Computed values

(1 0 0)-oriented ZrTiSiGe surface [P2_1/m], 9.7 Å thin film / PBE (remark: doubtful: it includes the strain energy of another functional's geometry) / γ_surf: 1.83 J/m²
(0 1 0)-oriented magnesium silicon phosphide surface [Pna2_1], 12.1 Å thin film / PBE / γ_surf: 0.65 J/m²
(1 1 1)-oriented antifluorite magnesium stannide surface, 15.6 Å thin film / optB88-vdW / γ_surf: 0.59 J/m²
Ba2SrSi6 [P-3m1], (11-20) surface, 4.0 Å film / PBEsol / γ_surf: 0.75 J/m²
YAlO3 [R-3c], (11-20) surface, 5.3 Å film / PBEsol / γ_surf: 1.33 J/m²
HfPdBi [I4mm], (110) surface, 14.3 Å film / rev-vdW-DF2 / γ_surf: 1.20 J/m²
(1 1 0)-oriented Al2Cu surface [Immm], 6.8 Å thin film / PBE / γ_surf: 0.71 J/m²
TiNbO4 [Cmmm], (010) surface, 10.1 Å film / PBEsol / γ_surf: 0.62 J/m²